* SnGe3O8 (Cmmm): HSE06 theoretical band gap 3.27 eV